DFT results

PBEsol gives PdFeOTe (P4/nmm) (under 1.5 GPa pressure) a V/N of 15 Å^3/atom.